* diamond cubic Si (Fd-3m), B on Si's site next to Sn on Si's site, charge -1, atom: Sn with 1 B at 2.29 Å and 3 Si at 2.56 Å, part of the defect: PBEsol ΔSCF on r²SCAN geometries (remark: such values missed their lab check, which had only other elements; one k-point can split like atoms by about 0.3 eV) core-level Sn 3d binding-energy shift (relative to Sn on Si's site at charge 0) -0.36 eV
* rutile SnO2, H_i defect, charge +1, atom: Sn with 6 O at 2.02 to 2.21 Å, 2.6 Å from the defect: HSE06 ΔSCF on r²SCAN geometries (remark: such values missed their lab check, which had only other elements) core-level Sn 3d binding-energy shift (relative to the perfect crystal) 0.63 eV